Computed values

Calculations on ZrNb2C3 (space group P-3m1) (spin-orbit: if heavy) with isotropic Eliashberg theory in r2SCAN yield a superconducting transition temperature from isotropic Eliashberg theory of 8.4 K. With phonons alone in r2SCAN, at 300 K, we obtain for Pd8Mo (space group I4/mmm) a conduction-electron mean free path at 300 K calculated with r2SCAN plus any correction for spin-orbit interaction of 7.9 nm and a phonon-limited electrical resistivity at 300 K (r2SCAN, including any spin-orbit correction) of 17.28 μΩ-cm.